Calculated properties

crystal  space group  theory  remark  formation energy referenced to the Pm phases of NbSnS3Se and NbSnTe3Se [meV/atom]
Sn2Nb2Te5SSe2  Cm  PET-OMat-S (machine-learned potential)  doubtful: it includes the strain energy of another functional's geometry  -0.986